Simulation summary

Calculations on ST12 carbon with non-SCC DFTB (tight binding) yield a ΔE vs. the cubic diamond phase of 1055 meV per atom.
With DFT-LDA, we obtain for elemental silicon-XII (remark: doubtful: it includes the strain energy of another functional's geometry) a ΔE vs. the cubic diamond phase of 118.2 meV per atom.
With DFT-LDA, we obtain for hcp elemental tin (remark: doubtful: it includes the strain energy of another functional's geometry) a ΔE vs. the cubic diamond phase of 15.88 meV per atom.